PBEsol gives a (10-10) slab of Cd₆Te₅Se (#157) (6.9 Å thick) an ionisation energy of 5.5 eV.